{"formula": "GdCu2O4", "sg": "I41/a, no. 88", "xc": "HISS", "net magnetization [μ_B/atom]": 1.14}
{"formula": "URuGa5", "sg": "P4/mmm, no. 123", "case": "[110]–[001] shear strain: +3.6%", "xc": "DFT-r2SCAN", "remark": "not the ground state", "net magnetization [μ_B/atom]": 0.32}
{"formula": "CoZrO3", "sg": "R-3, no. 148", "xc": "HSE12s", "net magnetization [μ_B/atom]": 0.60}
{"formula": "AmOCl", "sg": "P4/nmm, no. 129", "case": "+1.5% uniaxial deformation along [110]", "xc": "DFT-r2SCAN", "net magnetization [μ_B/atom]": 2.00}
{"formula": "CrVF6", "sg": "R-3, no. 148", "xc": "DFT-r2SCAN", "net magnetization [μ_B/atom]": 0.62}
{"formula": "MnCu4ZnAlGa", "sg": "P4/mmm, no. 123", "xc": "TM", "net magnetization [μ_B/atom]": 0.42}
{"formula": "UAu2", "sg": "P6/mmm, no. 191", "xc": "DFT (LDA)", "remark": "not the ground state", "net magnetization [μ_B/atom]": 0.67}
{"formula": "FePt2Ga", "sg": "I4/mmm, no. 139", "xc": "DFT-PBEsol", "net magnetization [μ_B/atom]": 0.82}
{"formula": "NbPtCo2", "sg": "Amm2, no. 38", "xc": "DFT (LDA)", "net magnetization [μ_B/atom]": 0.19}
{"formula": "NiAg2Mn2O6", "sg": "R3, no. 146", "case": "at 6 gigapascals", "xc": "DFT-r2SCAN", "net magnetization [μ_B/atom]": 0.18}
{"formula": "RbGdSeS", "sg": "P2/m, no. 10", "case": "keeping the CsGdSeS lattice", "xc": "LDA+U+SOC", "net magnetization [μ_B/atom]": 1.74}
{"formula": "Mn2GeAl", "sg": "P4/mmm, no. 123", "xc": "HLE17", "net magnetization [μ_B/atom]": 1.46}
{"formula": "Fe5Ge", "sg": "P4/mmm", "xc": "MS1", "net magnetization [μ_B/atom]": 2.03}
{"formula": "MnGe2", "sg": "I4/mmm", "xc": "PBEsol+SOC", "net magnetization [μ_B/atom]": 0.33}
{"formula": "TiIrCo4", "sg": "F-43m, no. 216", "case": "+2.4% uniaxial deformation along [001]", "xc": "vdW-DF", "net magnetization [μ_B/atom]": 0.96}
{"formula": "zircon-type LuCrO4", "case": "FM spin arrangement", "xc": "optPBE-vdW", "net magnetization [μ_B/atom]": 0.17}